Simulation summary

Compound; Symmetry; System; Method; Remark; Result
ordered AlAs0.8Sb0.2 (11-20) surface; R3m; d_slab = 6.1 Å; HSE06; doubtful: the step to a band edge, which was taken from another method's bands, may not hold here; calculated energy band gap 0.6 eV
BiSb3Se6; -; neutral vacancy on the selenium sublattice (site 4 of 6) in a sheet, 20 atoms per supercell, pure elements as reference; LDA; -; E_form 1.9 eV
GeSi2C2Sn; I-4m2; Bi substituting for Sn, 1 in 5; LDA; -; substitutional energy 2.5 eV
Sc2GaN3 (10-10) surface; P-3m1; d_slab = 5.5 Å; revTPSS; -; calculated energy band gap 2.0 eV